Q: What does r²SCAN on HSE06 geometries give for the W-vacancy pair (W<sub>Hf</sub>–V<sub>O</sub>) in monoclinic HfO<sub>2</sub> (charge -1, spin 3/2, on the O site with 3 Hf at a mean 2.08 Å, about C1 symmetry, nucleus: O with 1 W at 2.02 Å and 2 Hf at 2.02 to 2.09 Å, 2.02 Å from the atom with the most spin) (remark: in a test radical the isotropic part was over 25% off the all-electron value)?
A: The isotropic part of the ¹⁷O hyperfine tensor is -2.72 MHz and the axial component of the ¹⁷O hyperfine tensor, (A∥ − A<sub>iso</sub>)/2 is 1.80 MHz.